DFT results

BiAs3 [R-3m] by r²SCAN+rVV10 → nearest neighbours (As–As) 2.49 Å, nearest neighbours (Bi–As) 2.83 Å
CoPd5Se [P4/mmm] by DFT (r2SCAN) → nearest neighbours (Pd–Se) 2.56 Å, nearest neighbours (Co–Pd) 2.73 Å, nearest neighbours (Pd–Pd) 2.73 Å
Zn2TiON2 [Cmc21, orthorhombic] by DFT (r2SCAN) → nearest neighbours (Ti–N) 1.84 Å, nearest neighbours (Ti–O) 1.93 Å, nearest neighbours (Zn–N) 1.98 Å
Tl2HgNpCl8 [P2/m, monoclinic] by r²SCAN+rVV10 → nearest neighbours (Hg–Cl) 2.32 Å, nearest neighbours (Np–Cl) 2.62 Å, nearest neighbours (Tl–Cl) 3.07 Å
Fr2RbBiF6 [P21/c, monoclinic] by DFT (r2SCAN) → nearest neighbours (Bi–F) 2.27 Å, nearest neighbours (Rb–F) 2.72 Å, nearest neighbours (Fr–F) 3.10 Å
GeAsTe2 [Pmmm] by r²SCAN+rVV10 → nearest neighbours (As–Te) 2.94 Å, nearest neighbours (Ge–Te) 2.94 Å
Ca2ThPuN4 [P2/m] by DFT (r2SCAN) → nearest neighbours (Pu–N) 2.39 Å, nearest neighbours (Th–N) 2.45 Å, nearest neighbours (Ca–N) 2.58 Å
NaHg2UCl6 [Fm-3m] by r²SCAN+U → nearest neighbours (U–Cl) 2.54 Å, nearest neighbours (Na–Cl) 2.87 Å, nearest neighbours (Hg–Cl) 3.83 Å